[GGA-PBEsol] cluster of 3 Mg atoms on Ti(0001), lowest form found, unreacted with the surface (remark: the same calculation in r2SCAN+rVV10 missed its lab check; the program warned about an electronic state; the slab's magnetism may be an artefact): per-atom dissociation energy of the supported cluster into isolated adatoms = 0.03 eV, energy to remove one atom from the cluster as an isolated adatom = 0.08 eV, energy per atom relative to the bulk metal = -0.46 eV, cluster binding energy per atom with respect to atoms in vacuum (> 0 if bound) = 2.17 eV
[rev-vdW-DF2] adsorbed 3-atom Bi cluster on hydroxylated monoclinic-phase HfO2(-111) carrying 2.3 terminal and 2.3 bridging OH per nm², lowest form found, unreacted with the surface (remark: the same calculation in r2SCAN+rVV10 missed its lab check): per-atom dissociation energy of the supported cluster into isolated adatoms = 1.29 eV, energy to remove one atom from the cluster as an isolated adatom = 1.66 eV, cluster binding energy per atom with respect to atoms in vacuum (> 0 if bound) = 2.09 eV
[GGA-PBEsol] a 5-atom Pd cluster on monolayer 1T-PtSe2, lowest form found, unreacted with the surface (remark: the same calculation in r2SCAN+rVV10 missed its lab check; rests on an intact structure that is metastable against reacting with the surface): per-atom dissociation energy of the supported cluster into isolated adatoms = 0.34 eV, energy to remove one atom from the cluster as an isolated adatom = 0.48 eV, energy per atom relative to the bulk metal = 1.26 eV, cluster binding energy per atom with respect to atoms in vacuum (> 0 if bound) = 3.18 eV, energy to split into supported clusters of 3 and 2 atoms = 0.79 eV
[HSE06+D3(BJ)//r2SCAN+rVV10] adsorbed Fe cluster of size n = 2 on an isolated MoS2 monolayer with a 1/16 fraction of S vacancies in its top S plane, lowest form found, unreacted with the surface (remark: the same calculation in r2SCAN+rVV10 missed its lab check; each separated part has a vacancy of its own; its magnetic state differs between methods): per-atom dissociation energy of the supported cluster into isolated adatoms = -0.94 eV, energy to remove one atom from the cluster as an isolated adatom = -1.89 eV
[rev-vdW-DF2] Nb_2 cluster on monolayer MoSe2, lowest form found, unreacted with the surface (remark: the same calculation in r2SCAN+rVV10 missed its lab check; rests on an intact structure that is metastable against reacting with the surface): per-atom dissociation energy of the supported cluster into isolated adatoms = 1.19 eV, energy to remove one atom from the cluster as an isolated adatom = 2.38 eV, energy per atom relative to the bulk metal = 3.70 eV
[RPBE] cluster of 4 Sn atoms on Ir(111), lowest form found, unreacted with the surface (remark: the same calculation in r2SCAN+rVV10 missed its lab check): per-atom dissociation energy of the supported cluster into isolated adatoms = 0.00 eV, energy to remove one atom from the cluster as an isolated adatom = -0.07 eV, cluster binding energy per atom with respect to atoms in vacuum (> 0 if bound) = 4.07 eV, energy to split into supported clusters of 2 and 2 atoms = -0.11 eV
[rev-vdW-DF2] Ru_5 cluster on monolayer MoTe2, lowest form found, unreacted with the surface (remark: the same calculation in r2SCAN+rVV10 missed its lab check; an atom lies within the surface; includes the cost of raising sunken adatoms to the surface; rests on an intact structure that is metastable against reacting with the surface): per-atom dissociation energy of the supported cluster into isolated adatoms = -0.15 eV, energy to remove one atom from the cluster as an isolated adatom = 0.20 eV
[r2SCAN+rVV10] Mn_5/SiO2(101) (α-cristobalite, 2.4 OSiMe3 nm⁻², 2.4 OH nm⁻²), lowest form found, unreacted with the surface (remark: this method missed its lab check; an atom lies within the surface; may include a change of the surface itself; includes the cost of raising sunken adatoms to the surface; rests on an intact structure that is metastable against reacting with the surface): per-atom dissociation energy of the supported cluster into isolated adatoms = 1.05 eV, energy to remove one atom from the cluster as an isolated adatom = 1.78 eV
[RPBE] cluster of 5 Pd atoms on Ag(111), lowest form found, unreacted with the surface (remark: the same calculation in r2SCAN+rVV10 missed its lab check; rests on an intact structure that is metastable against reacting with the surface): per-atom dissociation energy of the supported cluster into isolated adatoms = 0.40 eV, energy to remove one atom from the cluster as an isolated adatom = 0.60 eV, cluster binding energy per atom with respect to atoms in vacuum (> 0 if bound) = 2.47 eV, energy to split into supported clusters of 3 and 2 atoms = 0.84 eV
[HSE06+D3(BJ)//r2SCAN+rVV10] 4-atom Bi cluster on the bare InP(110) surface, lowest form found, unreacted with the surface (remark: the same calculation in r2SCAN+rVV10 missed its lab check): per-atom dissociation energy of the supported cluster into isolated adatoms = 0.80 eV, cluster binding energy per atom with respect to atoms in vacuum (> 0 if bound) = 2.87 eV, energy to split into supported clusters of 2 and 2 atoms = 1.97 eV
[GGA-PBEsol] 3-atom niobium nucleus on the clean distorted cubic TaN(100) surface, lowest form found, unreacted with the surface (remark: the same calculation in r2SCAN+rVV10 missed its lab check; rests on an intact structure that is metastable against reacting with the surface; a soft, vacancy-free slab, unlike the real crystal): per-atom dissociation energy of the supported cluster into isolated adatoms = 1.22 eV, energy to remove one atom from the cluster as an isolated adatom = 1.64 eV, energy per atom relative to the bulk metal = 1.51 eV
[rev-vdW-DF2] Re_3 cluster on Si(100)-(2×1) with H on both dimer atoms, one apiece, lowest form found, including any reaction with the surface (remark: the same calculation in r2SCAN+rVV10 missed its lab check; an atom lies within the surface; may include a change of the surface itself; it reacts with the surface, and a lower structure may well be missing): per-atom dissociation energy of the supported cluster into isolated adatoms = 0.72 eV
[RPBE] a 4-atom Ag cluster on bare RuAl(110), lowest form found, unreacted with the surface (remark: the same calculation in r2SCAN+rVV10 missed its lab check): per-atom dissociation energy of the supported cluster into isolated adatoms = 0.11 eV, energy to remove one atom from the cluster as an isolated adatom = 0.20 eV, energy per atom relative to the bulk metal = -0.09 eV, cluster binding energy per atom with respect to atoms in vacuum (> 0 if bound) = 2.11 eV, energy to split into supported clusters of 2 and 2 atoms = 0.10 eV
[GGA-PBEsol] 5-atom Fe cluster on the bare AlN(10-10) surface, lowest form found, unreacted with the surface (remark: the same calculation in r2SCAN+rVV10 missed its lab check): per-atom dissociation energy of the supported cluster into isolated adatoms = 1.21 eV, energy to remove one atom from the cluster as an isolated adatom = 1.81 eV, energy per atom relative to the bulk metal = 1.49 eV, cluster binding energy per atom with respect to atoms in vacuum (> 0 if bound) = 4.16 eV, energy to split into supported clusters of 3 and 2 atoms = 1.96 eV
[rev-vdW-DF2] supported W cluster (6 atoms) on clean TiO2(110) in the rutile structure, lowest form found, unreacted with the surface (remark: the same calculation in r2SCAN+rVV10 missed its lab check; rests on an intact structure that is metastable against reacting with the surface; depends on the slab's thickness): per-atom dissociation energy of the supported cluster into isolated adatoms = 1.97 eV, energy to remove one atom from the cluster as an isolated adatom = 2.09 eV, energy to split into supported clusters of 4 and 2 atoms = 3.90 eV, energy to split into supported clusters of 3 and 3 atoms = 4.37 eV
[HSE06+D3(BJ)//r2SCAN+rVV10] Al6 adsorbed on single-layer 1T-HfS2, lowest form found, unreacted with the surface (remark: the same calculation in r2SCAN+rVV10 missed its lab check; a larger cell may hold a lower, longer shape; the program warned about an electronic state): per-atom dissociation energy of the supported cluster into isolated adatoms = 0.15 eV, cluster binding energy per atom with respect to atoms in vacuum (> 0 if bound) = 2.55 eV, energy to split into supported clusters of 4 and 2 atoms = 0.67 eV
[r2SCAN+rVV10] a 2-atom Nb cluster on Co(0001), lowest form found, unreacted with the surface (remark: this method missed its lab check): per-atom dissociation energy of the supported cluster into isolated adatoms = -0.12 eV, energy to remove one atom from the cluster as an isolated adatom = -0.24 eV, energy per atom relative to the bulk metal = 1.37 eV, cluster binding energy per atom with respect to atoms in vacuum (> 0 if bound) = 5.39 eV
[r2SCAN+rVV10] a 4-atom Ti cluster on bare NiAl(110), lowest form found, unreacted with the surface (remark: this method missed its lab check): per-atom dissociation energy of the supported cluster into isolated adatoms = 0.27 eV, energy to remove one atom from the cluster as an isolated adatom = 0.52 eV, energy per atom relative to the bulk metal = 0.70 eV, cluster binding energy per atom with respect to atoms in vacuum (> 0 if bound) = 4.17 eV, energy to split into supported clusters of 2 and 2 atoms = 1.15 eV
[r2SCAN+rVV10] a 2-atom Mo cluster on bare hexagonal La2O3(0001), lowest form found, unreacted with the surface (remark: this method missed its lab check): per-atom dissociation energy of the supported cluster into isolated adatoms = 1.64 eV, energy to remove one atom from the cluster as an isolated adatom = 3.28 eV, energy per atom relative to the bulk metal = 3.54 eV, cluster binding energy per atom with respect to atoms in vacuum (> 0 if bound) = 2.45 eV
[r2SCAN+rVV10] 6-atom niobium cluster supported on clean CoSi2(111) with Si-Co-Si trilayer termination, lowest form found, unreacted with the surface (remark: this method missed its lab check; a larger cell may hold a lower, longer shape): per-atom dissociation energy of the supported cluster into isolated adatoms = -1.09 eV, energy per atom relative to the bulk metal = 0.31 eV, cluster binding energy per atom with respect to atoms in vacuum (> 0 if bound) = 6.45 eV